DFT results

indium monotelluride (InTe) (P63/mmc), isolated sheet, 1 layer by HSE06 => electron affinity 3.60 eV
Co2AgCu (P4mm) by PBE => lowest Γ-point phonon frequency excluding acoustic modes (imaginary reported as negative) 96.14 cm⁻¹
SnGeO4 (Cmmm), (010) surface, 9.8 Å film by PBEsol => electron affinity 6.26 eV
α-germanium(IV) nitride, neutral interstitial lithium (Li_i), 28-atom cell, Ge-rich by r2SCAN (remark: doubtful: it includes the strain energy of another functional's geometry) => formation enthalpy 0.31 eV
tungsten disilicide (WSi2), (001) thin film, about 8 Å thick, with Ge for the outermost Si by PBE => electron work function 4.54 eV
Ga4AlAs5 (Imm2), (1 0 0) surface, 8.1 Å film by r2SCAN+D3(BJ) => electron affinity 3.99 eV
RuPtRh2Ni2 (C2/m) by PBE => calculated E_gap 0.00 eV
HfZrS2Se2 (P3m1), substitutional bromine impurity at the selenium site (BrSe) (next to 3 Hf), 1 in 8 by HSEsol => calculated widest band gap in the vicinity of the Fermi level 0.765 eV, calculated energy gap between occupied and unoccupied states 0.000 eV
ruthenium diboride (RuB2), (100) thin film, about 7 Å thick by r2SCAN+rVV10 => DOS near EF (about ±0.2 eV) 0.271 states/eV per atom
CuSe, (110) film, about 8 Å thick, with O for the outermost Se by PBEsol => DOS near EF (about ±0.2 eV) 0.949 states/eV per atom
Ta2NbC3 (C2/m), (1 0 0) surface, 20.0 Å film by PBE => DOS near EF (about ±0.2 eV) 0.278 states/eV per atom
Mg2Zn (P-62m), (10-10) surface, 4.6 Å film by PBE => avg. NN distance rNN 2.812 Å, extent of the slab's atomic coordinates along the surface normal 3.342 Å, minimum interatomic distance 2.634 Å